* Ru(EtCp)2 adsorbed on 4H-SiC(0001), with one OH on each top Si atom, adsorbed as the whole molecule, 1.02 per square nanometre: ωB97M-V//r2SCAN+rVV10 (remark: not checked against measurements; an idealized termination) E_ads (negative for stable adsorption) -0.89 eV
* atomic chlorine on an unsupported MoS₂ monolayer, θ = 0.72 nm⁻²: RPBE-D3//r2SCAN+rVV10 (remark: not checked against measurements) E_ads (negative for stable adsorption) -0.86 eV, E_ads (vs. ½ Cl₂) 0.43 eV
* Hf(NMe2)4 adsorbed on bare GaAs(110), adsorbed as the whole molecule, 0.74 per square nanometre: RPBE-D3//r2SCAN+rVV10 (remark: the same calculation in r2SCAN+rVV10 missed its lab check) E_ads (negative for stable adsorption) -1.34 eV
* BCl₃ on bare CoSi₂(111) terminated by a Si-Co-Si trilayer, adsorbed as the whole molecule, 0.91 per square nanometre: rev-vdW-DF2 (remark: not checked against measurements; at best metastable, as a reacted form is lower in r2SCAN+rVV10) E_ads (negative for stable adsorption) -0.43 eV